tetragonal ZnGa2S4(100) covered by fcc Al(100) was studied in r2SCAN+rVV10 (remark: this method failed a lab check: work of separation), where its work of separation per unit area equals 0.910 J m-2.

R-3 La4Ti3O12(01-12) on P42/mnm MgF2(101) was studied in r2SCAN+rVV10, where its work of separation per unit area equals 1.39 J m-2, its d_min (film–substrate) equals 1.97 angstrom and its interfacial dipole equals -3.01 eV.

Within r2SCAN+rVV10 with HSE06 band edges, fcc Ag(111) on monoclinic Bi2Se3O10(110) (remark: this method failed a lab check: a barrier's change between two metals on one substrate) is found to have a ΦBn of 1.20 eV and a ΦBp of 3.49 eV.

ZnSe/GaSb0.375P0.625 grown on Ge(110) was studied in HSE06+SOC, where its valence band offset (ZnSe relative to GaSb0.375P0.625) equals -1.20 eV and its theoretical energy gap of ZnSe equals 2.32 eV.

Within r2SCAN+rVV10, orthorhombic Ca2Ge(011) covered by fcc Ag(111), lattice match 2 (remark: this method failed a lab check: work of separation) is found to have a work of separation per unit area of 1.36 J m-2.

Within r2SCAN+rVV10 with HSE06 band edges, rock-salt PaN(110) on orthorhombic Rh2O3(001) (remark: this method failed a lab check: a barrier's change between two metals on one substrate) is found to have a ΦBn of 0.972 eV and a ΦBp of 1.59 eV.

Within r2SCAN+rVV10, M'-GdTaO4(001) covered by hexagonal WN(0001) (remark: this method failed a lab check: work of separation) is found to have a work of separation per unit area of 2.31 J m-2.

paraelectric BaAl2O4(0001) covered by hexagonal HfB2(10-11) was studied in r2SCAN+rVV10, where its d_min (film–substrate) equals 2.09 angstrom and its interfacial dipole equals 0.919 eV.

cubic TiW(110) [bcc (110)] on c-BN(110) was studied in r2SCAN+rVV10 with HSE06 band edges (remark: this method failed a lab check: a barrier's change between two metals on one substrate), where its ΦBn equals 3.14 eV and its ΦBp equals 2.65 eV.

P63/mmc MoSe2(0001) on F-43m ZnTe(110) was studied in r2SCAN+rVV10 with HSE06 band edges, where its valence band offset (MoSe2 relative to ZnTe) equals 0.0553 eV and its conduction band offset (MoSe2 relative to ZnTe) equals -0.577 eV.

Within a dielectric-dependent hybrid+SOC, SrTi0.5Hf0.5O3/BiScO3 grown on SrTi0.5Hf0.5O3(001) is found to have a valence band offset (SrTi0.5Hf0.5O3 relative to BiScO3) of -1.03 eV, a theoretical energy gap of SrTi0.5Hf0.5O3 of 4.73 eV and a theoretical energy gap of BiScO3 of 3.52 eV.

Within r2SCAN+rVV10, hexagonal Ta4AlC3(0001) covered by tetragonal CoGa3(100) is found to have a work of separation per unit area of 3.67 J m-2, a d_min (film–substrate) of 2.50 angstrom and a work function of CoGa3 minus that of Ta4AlC3 of -0.423 eV.

monoclinic MgMoO4(110) covered by cubic MgAu(100) was studied in r2SCAN+rVV10 (remark: this method failed a lab check: work of separation), where its work of separation per unit area equals 1.19 J m-2.

Im-3m Li(111) on Fm-3m Ir(111), fit 3 was studied in r2SCAN+rVV10, where its work of separation per unit area equals 3.34 J m-2, its d_min (film–substrate) equals 2.59 angstrom and its work function of Li minus that of Ir equals -2.72 eV.

R-3m Sb2Te3(0001) on P63/mmc MoTe2(0001) was studied in r2SCAN+rVV10, where its work of separation per unit area equals 0.285 J m-2, its d_min (film–substrate) equals 3.77 angstrom and its interfacial dipole equals 0.00910 eV.

Within r2SCAN+rVV10 with HSE06 band edges, an Ir(111)/CaCO3(10−14) stack is found to have a ΦBn of 4.04 eV.